Crystal, Space group, Case, Method, Remark, Lowest optical phonon at the zone centre (negative if imaginary) [cm⁻¹]
ZrPdSi, P6_3mc, -, GGA-PBEsol, -, 121.4
CaRhS3, Cmcm, -, SevenNet-l3i5 (machine-learned potential), doubtful: it relaxed to a cell whose proportions differ from the given one's by over 8%, 65.54
SnGe4O5, C2/m, -, SevenNet-l3i5 (machine-learned potential), doubtful: it relaxed to a cell whose proportions differ from the given one's by over 8%, -120.5
NiLi6, R-3m, -, PET-OMat-S (machine-learned potential), -, 119.6
Pd2Sn, Cmc2_1, -, GGA-PBEsol, -, 53.81
Ti5Co, P4/mmm, -, GGA-PBEsol, -, 99.67
Ca2CoOsO6, I4/m, -, GGA-PBEsol, -, -121.0
YFeC2, P4/nmm, -, rVV10, -, 109.5
HfTiAsSb, P6_3mc, -, PET-MAD-S 1.6 (machine-learned potential), -, 68.89
NbWPt6, P4/mmm, -, MACE-MPA-0 (machine-learned potential), -, 75.16
SnPb4S3Se2, I4/mmm, -, GGA-PBEsol, -, -78.17
CoAu4Cu3, P3m1, -, PET-OMat-S (machine-learned potential), -, 19.58
Ni4AuAl3, P4/mmm, -, PET-OMat-S (machine-learned potential), -, 103.7
Sr2MgHgAs4, I-4m2, -, PET-MAD-S 1.6 (machine-learned potential), -, -214.8
Mg3BeN2O, P4/mmm, -, MACE-MPA-0 (machine-learned potential), -, 181.7
CuPt-ordered Ga2PAs, R3m, at 0.5 gigapascals, GFN1-xTB (tight binding), -, 58.19
ScPdGa, P6_3/mmc, -, GGA-PBEsol, -, 68.73
TaMoSi2C4, P3m1, -, SevenNet-0 (machine-learned potential), -, 33.74
Co5Cu4, I4/mmm, -, PET-OMat-S (machine-learned potential), -, 129.4
Mg3Pt2Sn2, R-3m, -, PET-OMat-S (machine-learned potential), -, 46.61
MgPd5Sn, P4/mmm, -, rVV10, -, 82.07
RuFe3Zn4, P4/mmm, -, PET-OMat-S (machine-learned potential), -, 87.35
La4RhCu3, Pmm2, -, PET-MAD-S 1.6 (machine-learned potential), -, 10.49
La2PtP2, P6_3/mmc, -, SevenNet-l3i5 (machine-learned potential), -, -32.02
Mg2LiAlSe4, I-42m, -, HSE, -, 81.36
LaAuCu2, Amm2, -, SevenNet-l3i5 (machine-learned potential), -, 45.20
Fe3CoPtNi7, Pmmm, -, GGA-PBEsol, -, 99.97
ScTiPbN, P-3m1, -, PET-MAD-S 1.6 (machine-learned potential), -, 42.34
Ti5Pt4Au, P4/mmm, -, EAM (force field), -, 31.14
BaSr3Pd, I4mm, -, PET-MAD-S 1.6 (machine-learned potential), -, 47.11
MnPdCo3Ni3, Amm2, -, PET-OMat-S (machine-learned potential), -, 112.7
CBr4N2S3, Pna2_1, at 1 gigapascals, r²SCAN+D3(BJ), -, 34.15